When KTlI2 (R-3m) is calculated with vdW-DF-cx, the cell volume per atom is 43 Å³/atom.
When ZnAl4Sb4Te (R3m) is calculated with PBEsol, the E_form is -0.2 eV atom⁻¹.